DFT results

trigonal V₃Ti₂Se₇Te₃ (space group P3m1), cell parameters taken from Hf₃Ti₂Se₇Te₃ by vdW-DF2 -> computed band gap 0.0 eV
Mo4CrAlN2 (space group P-6m2) by DFT-PBEsol -> density of states within about 0.2 eV of the Fermi level 0.942 states/eV per atom
rhombohedral Mg₂AgO₆I (space group R3) by SevenNet-l3i5 (machine-learned potential) -> formation energy -1.2 eV per atom
tetragonal W₂IrPtNi₂ (space group P4mm) by DFT-r2SCAN -> elastic constant C44 147.8 GPa, Poisson's ratio (Hill average) 0.322, longitudinal speed of sound in a polycrystal 4.952 km/s, transverse speed of sound in a polycrystal 2.537 km/s, elastic Debye temperature 353.7 K